Computed values

1. tetragonal CdTiO2S [P4/mmm], lattice fixed to that of PbTiO2S: PBE density of states within about 0.2 eV of the Fermi level 0.149 states/eV per atom